DFT results

Ir<sub>2</sub>Ni [P4/mmm] / r²SCAN / largest atomic magnetic moment: 0.58 μB / saturation magnetization: 0.22 T / modulus of the electron spin polarization P(E<sub>F</sub>): 5 % / energy gain of the FM state over the most stable alternative spin configuration: 8 meV per magnetic atom
AuCo<sub>4</sub>Zr [F-43m] / r²SCAN / magnetization M: 1.03 μB per atom
ZrGeTe [P4/nmm] / PBEsol / magnetization M: 0.00 μB per atom
Ba<sub>4</sub>O<sub>2</sub>TeSe [P4mm] / r²SCAN+rVV10 / mass density: 5.38 g/cc / decomposition energy (negative if stable): 21 meV/atom / E<sub>coh</sub>: 5.02 eV/atom
RbGeBr3 [R3m], start: r²SCAN / GW (G₀W₀@r²SCAN) / computed electronic band gap: 1.87 eV; vs lab value: RbGeBr3 (perovskite): band gap = 2.74 eV
BeNi<sub>2</sub>Mn [P4/mmm] / r²SCAN+rVV10 / V/N: 10.1 Å³/atom
KSrSbF6 [P3] / r²SCAN / mass density: 4.41 g/cc / decomposition energy (negative if stable): 35 meV/atom / E<sub>coh</sub>: 4.37 eV/atom
double perovskite IrSm<sub>2</sub>LiO<sub>6</sub> / PBE / mass density: 8.22 g/cc / decomposition energy (negative if stable): -49 meV/atom / D(E<sub>F</sub>): 0.50 per eV per atom